| Compound | Symmetry | Theory | Density of states N(E) averaged over approximately E_F ± 0.2 eV [states/eV per atom] |
|---|---|---|---|
| Li₂NCl | P6̄m2, No. 187 | SCAN | 0.152 |